| formula | case | method | CN_eff(Ba) | average bond distance of Ba to its bonded neighbors [angstrom] | CN_eff(Hf) | average bond distance of Hf to its bonded neighbors [angstrom] | CN_eff(Zr) | average bond distance of Zr to its bonded neighbors [angstrom] |
|---|---|---|---|---|---|---|---|---|
| monoclinic (P21/c) Hf0.75Zr0.25O2 with Ba on 6.25% of the cation sites and compensating vacancies on 3.12% of the O sites | stress-free, one quasi-random Hf23Zr7Ba2O62 cell | r2SCAN+rVV10 | 5.8 | 2.564 | 6.6 | 2.125 | 6.3 | 2.129 |